formula, symmetry, case, theory, remark, result
ordered CuInSe0.5S0.5Te, "C2, #5", -, DFT-HSE06, -, hole effective mass (harmonic mean over directions) 0.276 m₀
ordered Mg0.75Cd0.25S, "P-43m, #215", -, rSCAN, -, calculated band gap 3.26 eV
CdLiP, "R-3m, #166", -, TASK, -, electron band mass 0.20 m₀
S6SnTiZr, "P3m1, #156", -2% uniaxial strain along [11-20], TPSSh, -, calculated band gap 1.04 eV
OY2, "P63mc, #186", -, DFT-r2SCAN, -, crystal density 5.216 g/cm^3; avg. NN distance rNN 2.423 Å; a-axis lattice constant 3.529 Å; c 11.44 Å; ⟨d⟩ from the Y site to its 3 NNs 2.425 Å
AgAuSn, R-3m, -, DFT-HSE06, -, density of states within about 0.2 eV of the Fermi energy 0.261 states/eV per atom
ordered GaP0.8Sb0.2, "R3m, #160", at 6 GPa, SG4, -, average volume per atom 20.0 Å³ per atom
Sb4Si3, "Fd-3m, #227", -, PBEsol+D3(BJ), -, E_form 0.35 eV/atom
AlPS3Se, "P1, #1", +0.8% biaxial strain in the (001) plane, DFT-PBEsol, -, average volume per atom 23.0 Å³ per atom
Hf2O8RuTi, "Cmmm, #65", -, DFT-HSE06, -, crystal density 7.677 g/cm^3; avg. NN distance rNN 1.974 Å; a-axis lattice constant 6.577 Å; cell parameter along the b axis 6.656 Å; c 6.264 Å; ⟨d⟩ from the Ru site to its 6 NNs 2.004 Å
B2O4Zn, "Cccm, #66", -, DFT-r2SCAN, -, electron band mass 0.55 m₀
CNH6F, "R3m, #160", +0.5% biaxial strain in the (0001) plane, HSE06+D3, -, lowest ω_opt(Γ) (< 0 if imaginary) 127.1 cm-1
KSe8, "I4/mmm, #139", -, DFT (LDA), -, average volume per atom 30.9 Å³ per atom
Cd5Hg2S6Se, "Imm2, #44", -1% uniaxial strain along [100], DFT-HSE06, -, lowest ω_opt(Γ) (< 0 if imaginary) 23.40 cm-1
ordered SrZr0.5Ti0.5O3, "C2/m, #12", "+1.6% biaxial strain in the (001) plane, other dimensions held", r²SCAN+D3(BJ)-ATM, without LO-TO splitting, maximum zone-center phonon frequency (no LO-TO splitting) 792 cm-1
OPbSnSr2, "P4/mmm, #123", -, DFT (LDA), -, G_Hill 30.05 GPa; polycrystalline Young's modulus (Hill) 76.81 GPa; Poisson's ratio from the Hill-averaged bulk and shear moduli 0.278; longitudinal sound speed in the polycrystalline material 3.746 km s⁻¹; polycrystalline transverse sound velocity 2.077 km s⁻¹; elastic-constant Debye temperature TD 236.7 K